DFT results

As2 K2 Pt1 (space group No. 63) by DFT-HSE06 → computed bandgap energy 0.96 eV
Au1 F36 Y11 (space group No. 1) by DFT-HSE06 → computed bandgap energy 3.29 eV